DFT results

monoclinic Ga$_3$AlP$_4$ (#6) by hybrid DFT (HSE06) => P–neighbour distance averaged over the 4 closest atoms 2.368 Å
In2AsP (Cm) by DFT (r2SCAN) => P–neighbour distance averaged over the 4 closest atoms 2.574 Å, As–neighbour distance averaged over the 4 closest atoms 2.628 Å
InGaAsP (Cc) by hybrid DFT (HSE06) => P–neighbour distance averaged over the 4 closest atoms 2.469 Å, As–neighbour distance averaged over the 4 closest atoms 2.546 Å
GaAl3AsP2Sb (Amm2) by hybrid DFT (HSE06) => P–neighbour distance averaged over the 4 closest atoms 2.411 Å
orthorhombic Ga$_3$AlP$_2$N$_2$ (#25) by DFT (r2SCAN) => P–neighbour distance averaged over the 4 closest atoms 2.285 Å
monoclinic In$_2$PSb (#8) by DFT (r2SCAN) => P–neighbour distance averaged over the 4 closest atoms 2.593 Å
B5N2P2As (Cm) by DFT (r2SCAN) => P–neighbour distance averaged over the 4 closest atoms 1.940 Å